Formula, Symmetry, Case, Functional, Remark, Result
BeTlCl3, C2/m, "(110) surface, 13.6 Å film", PBEsol, -, VBM depth below vacuum 6.8 eV
rhombohedral Pb2SnBr6, R-3m, "substitutional Ga on the Sn site (Ga_Sn), 1 in 4", DD-r²SCANH, doubtful, calculated maximum bandgap in the neighbourhood of the Fermi energy 1.495 eV
MnP-type IrSi, Pnma, "(110) surface, 8.4 Å film", PBEsol, -, surface energy γ 2.3 J m⁻²
triclinic Li6TaNbO8, P-1, -, HSE03, -, calculated electronic band gap 3.6 eV
GaTaO4, Pna21, "(010) surface, 9.3 Å film", MACE-MPA-0 (machine-learned potential), -, surface energy γ 1.4 J m⁻²
monoclinic InSbS4, P2/m, "2D slab, 3 layers", r²SCAN-L, -, VBM depth below vacuum 6.4 eV
hexagonal Au6AgSn, P-6m2, -, HSE06, -, DOS within ~0.4 eV of EF 0.230 states/eV per atom
monoclinic ZrTeSe4, P2/m, -, SCAN+rVV10, -, energy at which optical absorption first reaches 10 per micrometre 1.398 eV; optical reflectance for 589 nm light 46.58 %; RI at 589 nm 3.766; imaginary part of the refractive index at 589 nm 2.342; RI at 193 nm 1.119; imaginary part of the refractive index at 193 nm 1.586